Calculated properties

Crystal, Case, Functional, Remark, Stable charge across the gap of Si [e]
V_Si-4H complex near the Si4O5N2/Si(001) interface, distance from interface 1 into the Si: 1.0 Å, TASK, one site in one model; shallow levels aren't counted, 0.00